DFT results

Calculations on Al4PAs2Sb (space group No. 156) with GFN1-xTB (tight binding) (remark: without LO-TO splitting) yield a top optical phonon of 413 cm⁻¹.
With DFT-PBE, we obtain for CoCu (space group P3m1) (+0.5% biaxial strain in the (0001) plane) a lattice constant a of 2.523 Å, a lattice constant c of 16.81 Å, a density of 8.779 g/cm³, a mean distance to the nearest neighbour of 2.499 Å, a shortest distance from Cu to its first shell of neighbours of 2.523 Å and a longest distance from Cu to its first shell of neighbours of 2.590 Å.